DFT results

With DFT-r2SCAN, we obtain for L12-ordered AgAu3 an elastic shear modulus of 23 GPa and a Young's modulus of elasticity of 66 GPa.

Calculations on the (012) surface of Cr8O21 [P-1, triclinic] with DFT-r2SCAN yield a ΔE_H* (anion site) of -0.92 eV.

With r2SCAN+rVV10, we obtain for ZrP2 [Pnma, orthorhombic] a magnetic moment per atom of 0.00 Bohr magnetons per atom.

With the study of a defect (r2SCAN, against HSE06's band edges), we obtain for interstitial Cu in CaMgTi2O6 [R3] a defect formation energy at mid-gap under the most favorable growth conditions of 1.86 eV and an interstitial formation energy at mid-gap (elemental reference) of 1.86 eV.